* freestanding (-101)-oriented monoclinic HfO2 (P21/c) thin film with a thickness of 8 cation layers, H2O uptake: 5 per 35 Å² per face: r2SCAN+rVV10 (remark: not checked against measurements; some molecules are loosely bound and turn easily; sensitive to the arrangement of H) vertical distance from cation layer 7 to cation layer 8, counted from the face where the vacuum level is higher 1.878 Å
* freestanding (-101)-oriented monoclinic Hf0.5Zr0.5O2 (P21/c) thin film with a thickness of 16 cation layers, clean surfaces, Hf and Zr occupying alternate lattice planes: r2SCAN+rVV10 (remark: not checked against measurements) d_7,8 (cation layers numbered from the surface, mean of both surfaces) 1.978 Å, d_8,9 (cation layers numbered from the surface, mean of both surfaces) 1.972 Å
* a free-standing (011) film of 8 cation layers cut from polar orthorhombic (Pca21) ZrO2, polar axis c, with 1 × (3 O replaced by 2 N) on each face per 38 Å² cell: r2SCAN+rVV10 (remark: not checked against measurements; it may have no barrier to the lower form; only metastable) cation interlayer distance d_7,8, counted from the positive polar face 1.656 Å